First-principles data

RPA, on RPBE's structures predicts that the (010) face of NiTbGe in Pnma has a CO adsorption energy (RPA) of -1.33 eV.